First-principles data

Within r²SCAN, a dilute Se solute in Zr2V2C3 (C2/m) is found to have a ΔH_sol(Se on C site) of 0.81 eV, a solution energy of Se on the C site at saturation of 3.65 eV and a volume change per Se atom substituting for C of 14.9 Å³.